Simulation summary

## a Si dangling bond (backed by two Si and one O) near the interface of Al2O3 on Si(001), 0.6 Å into the Si from interface 2, the lower (001) face of Si against Al2O3, total charge 0, reaction: Si• + HCl → Si-Cl + H
LC-ωPBE results
remark: one path at one site in one model; the released atom ends up bonded, not free; an end point may not be fully relaxed; not checked against measurements
energy of reaction (final minus initial state): -1.38 eV

## SiO2 on Si0.75Ge0.25(001) pseudomorphic to Si, Si dangling bond (backed by two Si and one Ge, a model of the Pb1 centre) near the interface, 1.0 Å into the Si0.75Ge0.25 from interface 1, total charge 0, reaction: Si-F + H2O → Si-OH + HF
r2SCAN+rVV10 results
remark: one path at one site in one model; not checked against measurements
energy of reaction (final minus initial state): 0.39 eV

## an O vacancy near the interface of SiO2 on the polar faces of 4H-SiC, 1.2 Å into the amorphous SiO2 from interface 2, the C face, (000-1), of 4H-SiC against SiO2, total charge 0, reaction: among the atoms of Si-Si + H2, a step that breaks H-H and forms Si-H and Si-H
HSE06 hybrid DFT results
remark: one path at one site in one model; not checked against measurements
energy of reaction (final minus initial state): -2.04 eV

## a Ga dangling bond (backed by three N) near the interface of SiO2 on the polar faces of GaN, 0.7 Å into the GaN from interface 1, the Ga face, (0001), of GaN against SiO2, total charge 0, reaction: Ga• + H2S → Ga-SH + H
LC-ωPBE results
remark: one path at one site in one model; the dangling bond's spin starts on another atom; the released atom ends up bonded, not free; not checked against measurements
energy of reaction (final minus initial state): 0.61 eV